Calculated properties

Q: What does r2SCAN meta-GGA give for Na3OsO4 (P2/c)?
A: The cohesive energy with spin-orbit coupling is 4.40 eV/atom.